Computed values

When a random alloy of CuAl0.875Ga0.125Se2 [I-42d] is calculated with r2SCAN meta-GGA, the enthalpy of formation is -0.73 eV atom⁻¹. We ran r2SCAN+rVV10 on Tl2PuBrCl4 [R-3m] and found that its enthalpy of formation is -1.76 eV atom⁻¹. We ran r2SCAN+rVV10 on TiTeSe4 [C2/m] and found that its enthalpy of formation is -0.63 eV atom⁻¹. We ran r2SCAN meta-GGA on triclinic BiTaO4 and found that its enthalpy of formation is -2.42 eV atom⁻¹. When a random mixed crystal of Sr3Al2Sn0.5Si1.5 [Immm] is calculated with r2SCAN meta-GGA, the enthalpy of formation is -0.51 eV atom⁻¹. We ran r2SCAN+U on Ti5NbO12 [C2/m] and found that its enthalpy of formation is -3.22 eV atom⁻¹. We ran r2SCAN meta-GGA on a random alloy of Lu0.1Bi0.9VO4 [I41/a] and found that its enthalpy of formation is -2.23 eV atom⁻¹. We ran r2SCAN meta-GGA on a random mixed crystal of Cu1.5Ni1.5Pt [Pm-3m] and found that its enthalpy of formation is -0.09 eV atom⁻¹.